Computed values

H-modified Ru(0001) (1.3 H nm⁻² added to the bare surface), recoil ejection of H from the surface, 0.76 nm² slab at 0 K, outermost H launched along the outward normal, 3 bonds to substrate Ru by r2SCAN molecular dynamics (remark: this method missed its lab check on differences between elements' cohesive energies) -> threshold recoil energy 2.99 eV, ratio of the threshold recoil energy to the frozen-atom removal energy 1.00
N_O with added H near the a-HfO2/a-InGaZn4O7 interface, distance from interface 1 into the amorphous InGaZn4O7: 2.7 Å by TASK (remark: one site in one model; the glass itself may hold the carrier; the passivant doesn't stay bonded at the defect; includes a wider rearrangement of the stack; the same calculation in HSE06 missed its lab check) -> transition level above valence band of amorphous InGaZn4O7 (+4/0) 0.66 eV
gas-phase reaction AlH2(NiPr2) → AlH3 + iPrN=CMe2 by transition-state theory on ωB97M(2)//PBE0-D3(BJ) (remark: not checked against measurements; the saddle lies below the separated products) -> log10 of the high-pressure rate constant in s⁻¹ (200 °C) -1.5, log10 of the high-pressure rate constant in s⁻¹ (300 °C) 1.1, log10 of the high-pressure rate constant in s⁻¹ (400 °C) 2.9
the gas-phase ion-pair formation e⁻ + BH(NMe2) → B(NMe2)⁺ + H⁻ + e⁻ by r2SCAN-D4//ωB97X-D3(BJ) (remark: not checked against measurements) -> thermochemical threshold energy at 0 K 10.61 eV
ceria (CeO2), O-site As, using elemental reference phases for the atomic chemical potentials by rev-vdW-DF2 with HSE06 band edges (remark: an unsure finite-size correction; not checked against measurements) -> formation energy with Fermi level in mid gap 4.97 eV, most stable charge with Fermi level in mid gap 5 e
gallium–germanium neutral-atom pair in isolation, lowest state identified, negative values mean the germanium end is negative by scalar-relativistic r2SCAN -> dipole moment (0.25 Å apart) 3.19 D, dipole moment (0.3 Å apart) 1.52 D, dipole moment (0.35 Å apart) 0.15 D, dipole moment (0.4 Å apart) 0.22 D, dipole moment (0.45 Å apart) 0.76 D, dipole moment (0.5 Å apart) 0.74 D
Si-doped monoclinic HfO2 (P21/c) with 9.38% of cation sites substituted, no applied stress, one SQS realization with cell contents Hf29Si3O64 by r2SCAN+rVV10 (remark: not checked against measurements; the monoclinic phase is strongly distorted) -> Hill bulk modulus 186 GPa, Hill shear modulus 85 GPa
amorphous InGaZnO4 (a-InGaZnO4), O atom (bonded to 2 Ga and 1 Zn; 3.45 Å from the defect) at an O vacancy (charge 0; the missing O was bonded to 1 In and 3 Zn; nearest metals In at 1.5 Å, Zn at 2.0 Å, Zn at 2.1 Å, Zn at 2.2 Å and Ga at 3.9 Å) by r2SCAN meta-GGA (remark: such values missed their lab check; a learned potential made the glass) -> quadrupole coupling C_Q of ¹⁷O 5.12 MHz, field-gradient asymmetry η 0.59
aqueous oxidation of the Si-Si bond of Si(OH)-Si across the dimer of a nine-atom cage cut from Si(100) and capped with H (a cluster model of silicon) by H2O2, 3 more waters included explicitly, 1 mol dm⁻³ etchant, oxidation proceeds stepwise by PBE0-D3(BJ)/SMD//B3LYP-D4 (remark: this method missed its lab check; in ωB97M-V/SMD it lies below a neighboring minimum, so is no barrier from that side) -> Gibbs energy of the first transition state relative to the separated reactants (Si-O forms and H transfer, 25 °C) 71.3 kJ/mol
the reaction CCHCHCCCHCC* → CCHCHCCCHC* + C* on Ir(211) by harmonic transition-state theory on RPBE//rev-vdW-DF2 -> log10 of the forward rate constant in s⁻¹ (200 °C) -0.6, log10 of the forward rate constant in s⁻¹ (300 °C) 1.9, log10 of the forward rate constant in s⁻¹ (400 °C) 3.6, log10 of the backward rate constant in s⁻¹ (300 °C, per site at unit coverages) 1.4
wurtzite Al0.67Sc0.33N co-doped with Si on 4.17% of cation sites and C on 4.17% of anion sites, no applied stress, one SQS realization with cell contents Al30Sc16Si2C2N46 by HSE06 hybrid DFT (remark: not checked against measurements) -> lattice constant a 3.266 Å, lattice constant c 4.977 Å
bare (100) face of TiN, WF6 adsorbed on a full inhibitor layer of bis(dimethylamino)dimethylsilane (bound by SiMe2(NMe2)2 → SiC4H12N* + C2H6N*; 1.1 per nm²), less one molecule per cell,, surface cell area 1.78 nm², p = 10 Pa by transition-state theory on rev-vdW-DF2//r2SCAN+rVV10 (remark: not checked against measurements; its electronic state is in doubt; with estimated vibrations) -> log10 of the equilibrium fractional coverage by the intact molecule, ignoring reactions (400 °C) 0.0